With DFT-HSE06, we obtain for Hf$_6$CoSe$_2$ (P$\bar{6}$2m) (+2.4% uniaxial strain along [1-100], other dimensions held) a density of states within about 0.2 eV of the Fermi energy of 0.407 states/eV per atom, an E$_{strained}$ − E$_{unstrained}$ of 6.904 meV/atom and a uniaxial stress σ (positive in tension) of 4.897 GPa.